HoMgSn in I4/mmm, (101) surface, ending in half a plane of Mg over Ho by r²SCAN -> isotropic part of the surface stress tensor (positive for tension) 0.3 N/m
Ir3B2 in Imma, (001) surface, ending in 2 Ir over B by r²SCAN -> isotropic part of the surface stress tensor (positive for tension) 1.5 N/m
Ba2ReO5 in #62, (001)-oriented surface, top layer Ba, then O by r²SCAN (remark: The ionisation energy lies outside the usual range, so it may be wrong) -> isotropic part of the surface stress tensor (positive for tension) 0.2 N/m
BPS4 in I222, (011) surface, ending in S over S and BP by r²SCAN+rVV10 -> isotropic part of the surface stress tensor (positive for tension) -0.1 N/m